Simulation summary

Q: What does PBEsol give for ZrSi2C3 [Imm2]?
A: The enthalpy of formation is -0.1 eV atom⁻¹.

Task: estimate the SOGGA result for Ti4SeS [P-6m2].
Answer: enthalpy of formation -0.9 eV atom⁻¹

Q: What does optB88-vdW give for TiZr3P2Te4 [Pm] (remark: doubtful: it includes the strain energy of another functional's geometry)?
A: The enthalpy of formation is -1.1 eV atom⁻¹.

Task: estimate the r2SCAN result for La2CoRh2Ni [C2/m].
Answer: enthalpy of formation -0.4 eV atom⁻¹

Q: What does PBEsol give for ScYAl2N4 (scandium yttrium aluminum nitride) [P2/m]?
A: The enthalpy of formation is -1.5 eV atom⁻¹.

Q: What does HSE06 give for CdK2RbCsAs2 [R3m]?
A: The enthalpy of formation is -0.5 eV atom⁻¹.

Q: What does r2SCAN give for Cs2KRhH6 (cesium potassium rhodium hydride) [Fm-3m]?
A: The enthalpy of formation is -0.4 eV atom⁻¹.

Q: What does MACE-MPA-0 (machine-learned potential) give for AgAlB4 (silver aluminum boride) [P6/mmm]?
A: The enthalpy of formation is 0.1 eV atom⁻¹.

Task: estimate the OFR2 result for Ti2BP [P63/mmc].
Answer: enthalpy of formation -0.9 eV atom⁻¹

Q: What does PET-MAD-S 1.6 (machine-learned potential) give for LaInSe2 [P21]?
A: The enthalpy of formation is -1.5 eV atom⁻¹.

Q: What does PET-MAD-S 1.6 (machine-learned potential) give for intermetallic IrPt4Al5 [P4/m]?
A: The enthalpy of formation is -1.0 eV atom⁻¹.

Q: What does LDA give for MgCd2Zn4O7 [R3m] (remark: doubtful: it includes the strain energy of another functional's geometry)?
A: The enthalpy of formation is -1.6 eV atom⁻¹.

Q: What does r2SCAN give for Na3HF2 [Immm]?
A: The enthalpy of formation is -2.1 eV atom⁻¹.

Q: What does MACE-MPA-0 (machine-learned potential) give for InAl2Ir3Ru3Zr3 [Imm2]?
A: The enthalpy of formation is -0.7 eV atom⁻¹.

Q: What does PET-OMat-S (machine-learned potential) give for Mg4PtAgGe2 (magnesium platinum silver germanide) [P-6m2]?
A: The enthalpy of formation is -0.3 eV atom⁻¹.

Task: estimate the MS2 result for BaGaSb [P3m1].
Answer: enthalpy of formation -0.7 eV atom⁻¹

Q: What does PET-MAD-S 1.6+D3(BJ) (machine-learned potential) give for SrGeF6 [R-3m]?
A: The enthalpy of formation is -3.4 eV atom⁻¹.

Q: What does SCAN+rVV10 give for pyrite-type ZnS2?
A: The enthalpy of formation is -0.6 eV atom⁻¹.

Task: estimate the PBEsol result for BeSn2ZnTe4 (beryllium tin zinc telluride) [C2/m].
Answer: enthalpy of formation -0.1 eV atom⁻¹

Q: What does r2SCAN give for Ag3BiSe4 (silver bismuth selenide) [I-42m]?
A: The enthalpy of formation is -0.1 eV atom⁻¹.

Task: estimate the r2SCAN+SOC result for intermetallic Rb2AgBi [Cmcm].
Answer: enthalpy of formation -0.4 eV atom⁻¹

Q: What does vdW-DF-cx give for intermetallic Ta2Pt2In [I4/mmm] (remark: doubtful: it includes the strain energy of another functional's geometry)?
A: The enthalpy of formation is -0.4 eV atom⁻¹.

Q: What does r2SCAN+D4 give for Rb2SeCl4I2 [I4/m]?
A: The enthalpy of formation is -1.2 eV atom⁻¹.

Q: What does PBEsol give for Co3FeCa2Si2P2 [C2]?
A: The enthalpy of formation is -0.8 eV atom⁻¹.

Task: estimate the PBEsol result for ZnHg4STe4 [Cm].
Answer: enthalpy of formation -0.2 eV atom⁻¹

Task: estimate the PBEsol result for Al3B2P3As2 [R3m].
Answer: enthalpy of formation -0.2 eV atom⁻¹

Task: estimate the LDA result for Na2LaTlI6 (sodium lanthanum thallium iodide) [R3] (remark: doubtful: it includes the strain energy of another functional's geometry).
Answer: enthalpy of formation -1.5 eV atom⁻¹

Task: estimate the PBEsol result for intermetallic Ga2Al [C2/m].
Answer: enthalpy of formation 0.0 eV atom⁻¹

Q: What does PBEsol give for Na2HgSnS4 (sodium mercury tin sulfide) [I-4]?
A: The enthalpy of formation is -0.7 eV atom⁻¹.

Task: estimate the rVV10 result for Bi4Sb2S3 [P-3m1].
Answer: enthalpy of formation -0.2 eV atom⁻¹

Q: What does LDA give for intermetallic Ni2GaZn [P63/mmc] (remark: doubtful: it includes the strain energy of another functional's geometry)?
A: The enthalpy of formation is -0.3 eV atom⁻¹.

Task: estimate the r2SCAN+D3(BJ) result for Ba2Sb2O7 [Imma].
Answer: enthalpy of formation -2.3 eV atom⁻¹